{"formula": "24R-carborundum", "xc": "r2SCAN meta-GGA", "longitudinal piezoelectric e constant maximised over direction [C/m²]": 0.04, "maximum longitudinal piezoelectric coefficient d_33* [pC/N]": 0.1, "maximum shear piezoelectric coefficient d [pC/N]": 0.2, "absolute value of the hydrostatic piezoelectric charge coefficient [pC/N]": 0.0, "maximum g_33 over all directions [mV m/N]": 1.1, "highest thickness coupling coefficient k_t² [%]": 0.0}
{"formula": "ScZrTaO6", "sg": "P42nm, No. 102", "xc": "r2SCAN meta-GGA", "longitudinal piezoelectric e constant maximised over direction [C/m²]": 0.20, "maximum longitudinal piezoelectric coefficient d_33* [pC/N]": 0.6, "maximum shear piezoelectric coefficient d [pC/N]": 1.1, "absolute value of the hydrostatic piezoelectric charge coefficient [pC/N]": 0.9, "maximum g_33 over all directions [mV m/N]": 1.9, "highest thickness coupling coefficient k_t² [%]": 0.0}
{"formula": "BeGeAsP", "sg": "I212121, No. 24", "xc": "r2SCAN meta-GGA", "longitudinal piezoelectric e constant maximised over direction [C/m²]": 0.16, "maximum longitudinal piezoelectric coefficient d_33* [pC/N]": 1.1, "maximum shear piezoelectric coefficient d [pC/N]": 1.9, "absolute value of the hydrostatic piezoelectric charge coefficient [pC/N]": 0.0, "maximum g_33 over all directions [mV m/N]": 10.4, "highest thickness coupling coefficient k_t² [%]": 0.1}
{"formula": "niobium(V) oxychloride (NbOCl3)", "sg": "P-421m, No. 113", "xc": "r2SCAN+rVV10 and r2SCAN", "longitudinal piezoelectric e constant maximised over direction [C/m²]": 0.01, "maximum longitudinal piezoelectric coefficient d_33* [pC/N]": 0.4, "maximum shear piezoelectric coefficient d [pC/N]": 2.2, "absolute value of the hydrostatic piezoelectric charge coefficient [pC/N]": 0.0, "maximum g_33 over all directions [mV m/N]": 7.2, "highest thickness coupling coefficient k_t² [%]": 0.0}
{"formula": "InGaS3", "sg": "P61, No. 169", "xc": "r2SCAN meta-GGA", "longitudinal piezoelectric e constant maximised over direction [C/m²]": 0.06, "maximum longitudinal piezoelectric coefficient d_33* [pC/N]": 1.2, "maximum shear piezoelectric coefficient d [pC/N]": 1.6, "absolute value of the hydrostatic piezoelectric charge coefficient [pC/N]": 0.4, "maximum g_33 over all directions [mV m/N]": 10.4, "highest thickness coupling coefficient k_t² [%]": 0.1}
{"formula": "tin(IV) selenide (SnSe2)", "sg": "I-42d, No. 122", "xc": "r2SCAN+rVV10 and r2SCAN", "longitudinal piezoelectric e constant maximised over direction [C/m²]": 0.07, "maximum longitudinal piezoelectric coefficient d_33* [pC/N]": 3.1, "maximum shear piezoelectric coefficient d [pC/N]": 15.9, "absolute value of the hydrostatic piezoelectric charge coefficient [pC/N]": 0.0, "maximum g_33 over all directions [mV m/N]": 30.9, "highest thickness coupling coefficient k_t² [%]": 0.1}
{"formula": "Y4O4S3", "sg": "Amm2, No. 38", "xc": "r2SCAN meta-GGA", "longitudinal piezoelectric e constant maximised over direction [C/m²]": 0.28, "maximum longitudinal piezoelectric coefficient d_33* [pC/N]": 5.0, "maximum shear piezoelectric coefficient d [pC/N]": 12.9, "absolute value of the hydrostatic piezoelectric charge coefficient [pC/N]": 0.3, "maximum g_33 over all directions [mV m/N]": 32.9, "highest thickness coupling coefficient k_t² [%]": 0.3}
{"formula": "CuIn3P2Te2", "sg": "P-4m2, No. 115", "xc": "r2SCAN+rVV10 and r2SCAN", "longitudinal piezoelectric e constant maximised over direction [C/m²]": 0.01, "maximum longitudinal piezoelectric coefficient d_33* [pC/N]": 0.2, "maximum shear piezoelectric coefficient d [pC/N]": 0.4, "absolute value of the hydrostatic piezoelectric charge coefficient [pC/N]": 0.0, "maximum g_33 over all directions [mV m/N]": 1.2, "highest thickness coupling coefficient k_t² [%]": 0.0}
{"formula": "PtBe5", "sg": "F-43m", "xc": "r2SCAN meta-GGA", "longitudinal piezoelectric e constant maximised over direction [C/m²]": 0.20, "maximum longitudinal piezoelectric coefficient d_33* [pC/N]": 0.6, "maximum shear piezoelectric coefficient d [pC/N]": 1.0, "absolute value of the hydrostatic piezoelectric charge coefficient [pC/N]": 0.0, "maximum g_33 over all directions [mV m/N]": 2.1, "highest thickness coupling coefficient k_t² [%]": 0.0}
{"formula": "Sr2ScInS5", "sg": "Cmc21", "xc": "r2SCAN meta-GGA", "longitudinal piezoelectric e constant maximised over direction [C/m²]": 0.69, "maximum longitudinal piezoelectric coefficient d_33* [pC/N]": 9.6, "maximum shear piezoelectric coefficient d [pC/N]": 8.0, "absolute value of the hydrostatic piezoelectric charge coefficient [pC/N]": 10.3, "maximum g_33 over all directions [mV m/N]": 69.4, "highest thickness coupling coefficient k_t² [%]": 5.0}
{"formula": "Ag2CuAsO4", "sg": "P1, No. 1", "xc": "r2SCAN meta-GGA", "longitudinal piezoelectric e constant maximised over direction [C/m²]": 0.78, "maximum longitudinal piezoelectric coefficient d_33* [pC/N]": 12.2, "maximum shear piezoelectric coefficient d [pC/N]": 24.1, "absolute value of the hydrostatic piezoelectric charge coefficient [pC/N]": 3.5, "maximum g_33 over all directions [mV m/N]": 114, "highest thickness coupling coefficient k_t² [%]": 3.7}
{"formula": "ZrTiS6", "sg": "Pm, No. 6", "xc": "r2SCAN+rVV10 and r2SCAN", "longitudinal piezoelectric e constant maximised over direction [C/m²]": 0.09, "maximum longitudinal piezoelectric coefficient d_33* [pC/N]": 1.6, "maximum shear piezoelectric coefficient d [pC/N]": 2.3, "absolute value of the hydrostatic piezoelectric charge coefficient [pC/N]": 1.3, "maximum g_33 over all directions [mV m/N]": 29.0, "highest thickness coupling coefficient k_t² [%]": 0.2}
{"formula": "SrAl2O(BO3)2", "sg": "R32, No. 155", "xc": "r2SCAN meta-GGA", "longitudinal piezoelectric e constant maximised over direction [C/m²]": 0.39, "maximum longitudinal piezoelectric coefficient d_33* [pC/N]": 3.6, "maximum shear piezoelectric coefficient d [pC/N]": 10.5, "absolute value of the hydrostatic piezoelectric charge coefficient [pC/N]": 0.0, "maximum g_33 over all directions [mV m/N]": 64.9, "highest thickness coupling coefficient k_t² [%]": 1.5}
{"formula": "Ba2LaAlS5", "sg": "Cmc21, No. 36", "xc": "r2SCAN+rVV10 and r2SCAN", "longitudinal piezoelectric e constant maximised over direction [C/m²]": 0.12, "maximum longitudinal piezoelectric coefficient d_33* [pC/N]": 4.3, "maximum shear piezoelectric coefficient d [pC/N]": 9.4, "absolute value of the hydrostatic piezoelectric charge coefficient [pC/N]": 1.6, "maximum g_33 over all directions [mV m/N]": 44.1, "highest thickness coupling coefficient k_t² [%]": 0.2}
{"formula": "Ho(CH3ON)2(HCO2)3", "sg": "C2", "xc": "r2SCAN meta-GGA", "longitudinal piezoelectric e constant maximised over direction [C/m²]": 0.23, "maximum longitudinal piezoelectric coefficient d_33* [pC/N]": 5.9, "maximum shear piezoelectric coefficient d [pC/N]": 9.1, "absolute value of the hydrostatic piezoelectric charge coefficient [pC/N]": 4.5, "maximum g_33 over all directions [mV m/N]": 122, "maximum squared thickness-shear coupling factor [%]": 1.9}
{"formula": "Sr2InTiS5", "sg": "Cmc21", "xc": "r2SCAN and HSE06", "longitudinal piezoelectric e constant maximised over direction [C/m²]": 0.69, "maximum longitudinal piezoelectric coefficient d_33* [pC/N]": 9.5, "maximum shear piezoelectric coefficient d [pC/N]": 7.6, "absolute value of the hydrostatic piezoelectric charge coefficient [pC/N]": 8.5, "maximum g_33 over all directions [mV m/N]": 72.2, "highest thickness coupling coefficient k_t² [%]": 4.8}
{"formula": "CaHf(SO4)3", "sg": "R3c", "xc": "r2SCAN meta-GGA", "longitudinal piezoelectric e constant maximised over direction [C/m²]": 0.13, "absolute value of the hydrostatic piezoelectric charge coefficient [pC/N]": 1.0, "highest thickness coupling coefficient k_t² [%]": 0.3, "maximum squared thickness-shear coupling factor [%]": 0.4, "maximum clamped-film piezoelectric constant e_31,f [C/m²]": 0.10, "energy-harvesting figure of merit FOM_max [GPa]": 0.17}
{"formula": "BiNi2InO6", "sg": "R3, No. 146", "xc": "r2SCAN+U and HSE06", "longitudinal piezoelectric e constant maximised over direction [C/m²]": 0.99, "maximum longitudinal piezoelectric coefficient d_33* [pC/N]": 5.4, "maximum shear piezoelectric coefficient d [pC/N]": 6.2, "absolute value of the hydrostatic piezoelectric charge coefficient [pC/N]": 3.7, "maximum g_33 over all directions [mV m/N]": 43.3, "highest thickness coupling coefficient k_t² [%]": 3.6}
{"formula": "Al8SiO14", "sg": "Pmc21, No. 26", "xc": "r2SCAN meta-GGA", "longitudinal piezoelectric e constant maximised over direction [C/m²]": 0.18, "maximum longitudinal piezoelectric coefficient d_33* [pC/N]": 1.1, "maximum shear piezoelectric coefficient d [pC/N]": 2.4, "absolute value of the hydrostatic piezoelectric charge coefficient [pC/N]": 0.2, "maximum g_33 over all directions [mV m/N]": 19.3, "highest thickness coupling coefficient k_t² [%]": 0.2}
{"formula": "FeTiTaO6", "sg": "P42nm", "xc": "r2SCAN+U and HSE06", "longitudinal piezoelectric e constant maximised over direction [C/m²]": 0.48, "maximum longitudinal piezoelectric coefficient d_33* [pC/N]": 1.7, "maximum shear piezoelectric coefficient d [pC/N]": 3.8, "absolute value of the hydrostatic piezoelectric charge coefficient [pC/N]": 1.3, "maximum g_33 over all directions [mV m/N]": 3.4, "highest thickness coupling coefficient k_t² [%]": 0.1}
{"formula": "Cu3TaTeSe2S", "sg": "Cm, No. 8", "xc": "r2SCAN meta-GGA", "longitudinal piezoelectric e constant maximised over direction [C/m²]": 0.18, "maximum longitudinal piezoelectric coefficient d_33* [pC/N]": 3.8, "maximum shear piezoelectric coefficient d [pC/N]": 6.0, "absolute value of the hydrostatic piezoelectric charge coefficient [pC/N]": 1.8, "maximum g_33 over all directions [mV m/N]": 60.6, "highest thickness coupling coefficient k_t² [%]": 0.8}
{"formula": "Cu2CdSiSeS3", "sg": "Cm, No. 8", "xc": "r2SCAN meta-GGA", "longitudinal piezoelectric e constant maximised over direction [C/m²]": 0.33, "maximum longitudinal piezoelectric coefficient d_33* [pC/N]": 3.9, "maximum shear piezoelectric coefficient d [pC/N]": 7.8, "absolute value of the hydrostatic piezoelectric charge coefficient [pC/N]": 0.6, "maximum g_33 over all directions [mV m/N]": 44.5, "highest thickness coupling coefficient k_t² [%]": 0.9}
{"formula": "Sr3LaP3", "sg": "P213, No. 198", "xc": "r2SCAN+rVV10 and r2SCAN", "longitudinal piezoelectric e constant maximised over direction [C/m²]": 0.33, "maximum longitudinal piezoelectric coefficient d_33* [pC/N]": 6.8, "maximum shear piezoelectric coefficient d [pC/N]": 11.8, "absolute value of the hydrostatic piezoelectric charge coefficient [pC/N]": 0.0, "maximum g_33 over all directions [mV m/N]": 32.8, "highest thickness coupling coefficient k_t² [%]": 0.6}
{"formula": "MnGa2TeS3", "sg": "P1", "xc": "r2SCAN and HSE06", "longitudinal piezoelectric e constant maximised over direction [C/m²]": 0.21, "maximum longitudinal piezoelectric coefficient d_33* [pC/N]": 4.0, "maximum shear piezoelectric coefficient d [pC/N]": 8.4, "absolute value of the hydrostatic piezoelectric charge coefficient [pC/N]": 1.0, "maximum g_33 over all directions [mV m/N]": 48.0, "highest thickness coupling coefficient k_t² [%]": 0.6}